Simulation summary

HSE06 gives rhombohedral AlCu2Sr2 in R-3m (-1.2% biaxial strain in the (0001) plane) a N(E) within ~0.2 eV of EF of 0.505 states/eV per atom.

HSE06 predicts that tetragonal Cd5FeY in P4/mmm (-1.6% biaxial strain in the (110) plane) (remark: not the ground state) has a magnetization M of 0.0 μ_B/atom.

r2SCAN predicts that cubic Ru2Sc in Fd-3m has a νH of 0.407, a longitudinal acoustic velocity (polycrystalline average) of 5.514 km/s, a transverse wave speed cT in a polycrystalline solid of 2.185 km/s and a Debye characteristic temperature from elastic data of 291.6 K.

r2SCAN gives tetragonal Co3Pt5 in P4/mmm a formation energy of -0.2 eV/atom.

r2SCAN predicts that monoclinic Br3Cs2I2In3 in C2/m has a volume of 44 A^3/atom.

LDA predicts that orthorhombic Ba2HfOS3 in Immm (-1% biaxial strain in the (001) plane) has a calculated minimum direct energy gap of 1.404 eV.

MACE-MPA-0 (machine-learned potential) predicts that hexagonal LaNi2Ru3 in P6/mmm has a formation energy of 0.0 eV/atom.

HSE06+D3 predicts that In2Al2STe3 in P3m1 (-1% biaxial strain in the (0001) plane) has a lattice parameter a of 4.044 Å, a lattice parameter c of 17.60 Å, a volumetric mass density of 4.654 g/cm^3, a mean distance to the closest neighbouring atom of 2.640 Å, a smallest first-neighbour distance of sulfur of 2.562 Å and a distance from sulfur to the furthest atom in its first coordination sphere of 2.562 Å.

MS1 predicts that trigonal Ag3C6CdKN6 in P312 (+1.5% biaxial strain in the (0001) plane) has a volume of 21 A^3/atom.

HSE06 predicts that orthorhombic BiK2Li in Cmcm has a volume of 38 A^3/atom.

PBEsol gives hexagonal In3Pt2Y3 in P-62m (remark: doubtful) a N(E) within ~0.2 eV of EF of 0.535 states/eV per atom.

PET-OMat-S (machine-learned potential) predicts that rhombohedral Ca6Eu in R-3 has a lowest Γ-point phonon frequency excluding acoustic modes (imaginary reported as negative) of 32.62 cm⁻¹.

PBE0-1/3 gives rhombohedral La2STe2 in R-3m (-1.5% biaxial strain in the (0001) plane) a calculated minimum direct energy gap of 2.889 eV.

r2SCAN gives tetragonal Al6CoLa in P4/mmm (on the lattice of LaCoGa6) a N(E) within ~0.2 eV of EF of 0.387 states/eV per atom, a G_Hill of 59.19 GPa, a Young's modulus (Voigt–Reuss–Hill average) of 149.4 GPa, an elastic constant C11 of 187.0 GPa, an elastic constant C12 of 45.12 GPa and an elastic constant C13 of 68.76 GPa.

MS2 gives tetragonal Pt4RhSc5 in P4/mmm a calculated VBM–CBM gap of 0.0 eV.

HSE06 gives orthorhombic ordered Ga0.2Al0.8N in Imm2 (on the lattice of InAl4N5) a calculated VBM–CBM gap of 4.3 eV.